cubic Cs$_{2}$LiYH$_{6}$ (Fm-3m, cubic) by the Bethe-Salpeter equation for an X-ray absorption spectrum (on r²SCAN's bands) -> X-ray absorption cross section at the first maximum of the lithium K edge from the Bethe–Salpeter equation 16.83 Mb
cubic K$_{2}$LiAlH$_{6}$ by the Bethe-Salpeter equation for an X-ray absorption spectrum (on r²SCAN's bands) -> X-ray absorption cross section at the first maximum of the lithium K edge from the Bethe–Salpeter equation 13 Mb